Computed values

Crystal & Space group & Theory & Hole mass (harmonic mean over directions) [m_e] \\
\hline
orthorhombic ordered Pb$_2$Hf$_{0.5}$Zr$_{0.5}$SnO$_6$ & Amm2 & DFT (PBE) & 0.662 \\
orthorhombic Pb$_3$CdS$_4$ & Pmmm & r2SCAN meta-GGA & 0.121 \\